[DD-RSH-CAM] WO3 in No. 14, point defect N_O, Wyckoff position 4e, coordinated by 2 W at 1.97 Å on average: distance from the N atom to its nearest neighbour, W (charge -1) = 1.69 Å, displacement of the N atom from the lattice site (charge -1) = 0.06 Å